First-principles data

Within r2SCAN ΔSCF, a Ga atom (with a share of the trapped electrons; neighbours O at 1.86, 1.86 and 1.88 Å; nearest metal Ga at 2.39 Å; 2.31 Å from the defect) at interstitial H (charge -1; as a hydroxyl; nearest metals Ga at 2.3 Å, Ga at 2.5 Å, Ga at 2.6 Å, Zn at 2.6 Å and In at 2.6 Å) in a-InGaZnO (In:Ga:Zn = 2:1:2) (remark: not checked against measurements; a learned potential made the glass; metals trap two of the electrons, and in HSE06 such forms are almost never as stable as charge +1; includes a lasting rearrangement of the glass; without the cell's charged background, about 0.2 eV higher per unit of positive charge) is found to have a Ga 2p XPS binding energy shift vs. the mean over Ga atoms in the defect-free film of -0.35 eV.
Within B3LYP-D4/C-PCM, the first transition state in the aqueous cleavage of the Si-Si bond of SiF3-SiH2CH3 (a cluster model of carbon-doped silicon) by OH⁻ (3 further explicit waters, etchant at 1 mol/L, associative path; at this point: Si-O forms and 2 H transfers) is found to have a Si–Si distance to the leaving group of 2.332 Å, an imaginary-mode frequency ν_i (magnitude) of 734 cm^-1, a silicon–oxygen separation along the forming bond of 2.423 Å and an entering group–reaction centre–leaving group angle of 80 degrees.
Within DD-r2SCAN, Al on Zr's site next to interstitial H in HfZrO4 [Pc] (net spin 1 μB at charge +1 and 0 μB at charge 0) (remark: the same atoms are lower as another defect; the host itself traps this carrier about as well) is found to have a (0/+) CTL above the VBM of 0.89 eV and a (0/+) CTL below the CBM of 5.44 eV.
The band of the Si-O stretch of OH bonded to Si (mixed with the motion of the slab's own bonds; the lower in wavenumber of 2 such; one mode per cell) at the reacting site after the step O-Ru(C5H5)* + H2O → O-Ru(OH)* + CpH (earlier: RuCp2 binds at O-H and loses Cp as CpH) on (101)-oriented alpha-cristobalite SiO₂ with 4.9 Q3 Si-OH surface sites per nm² (1.6 nm² supercell) was studied in PBEsol (remark: such values missed their lab check in r2SCAN+rVV10; the product may have lower forms), where its harmonic normal-mode frequency equals 919 cm^-1.
Within r2SCAN-D4//ωB97X-D3(BJ), the gas-phase dissociative electron attachment e⁻ + La(NMe2)3 → La(NMe2)2⁻ + NMe2 (remark: not checked against measurements) is found to have a 0 K thermochemical limit for the reaction of 2.71 eV.
A Si atom (bonded to 3 O at 1.63 to 1.65 Å and 1 Si at 2.39 Å; 1.4 Å from the defect's centre; 4.1 Å into the amorphous SiO2 from the interface) at an O vacancy (charge 0; 3.0 Å into the amorphous SiO2 from the interface) in a stack of orthorhombic Hf₀.₅Zr₀.₅O₂(100)/amorphous SiO₂ stack was studied in HSE06 ΔSCF (remark: atoms' shifts narrowly missed their lab check; one small model of the interface; the alloy is an ordered stand-in; the frozen core made Si's shifts 12% too large in test molecules), where its Si 2p BE shift (reference: mean peak position inside the amorphous SiO₂, defect absent) equals -0.74 eV.
the reaction SiH2Cl2* → SiH2Cl* + Cl* on Si-terminated PtSi(011) (axes b < a < c) precovered with 3.8 CH3 per nm² (1.58 nm² surface supercell) was studied in harmonic transition-state theory on r2SCAN+rVV10//rev-vdW-DF2 (remark: the same calculation in rev-vdW-DF2 missed its lab check on clean surfaces' barriers), where its log10 k_f(200 °C) in s⁻¹ equals 7.8, its log10 k_f(300 °C) in s⁻¹ equals 8.5, its log10 k_f(400 °C) in s⁻¹ equals 9.0, its log10(k_rev/s⁻¹) at 300 °C, per site at unit coverages equals -5.4 and its decadic logarithm of the reactive sticking coefficient at 300 °C in the absence of blocking by the layer equals -3.5.
Within ωB97M-V/C-PCM//B3LYP-D4, HF₂⁻-mediated scission of the Si-Si σ bond in Si(OH)₃-SiH₂CH₃ in water (cluster model of carbon-doped silicon) (3 additional explicit H₂O, etchant at 1 mol L⁻¹, alternative pathway (associative) rather than the lowest found) (remark: this method missed its lab check) is found to have a Gibbs energy of activation at 25 °C taken as the largest increase from the reactants or any preceding minimum of 85.7 kJ mol⁻¹.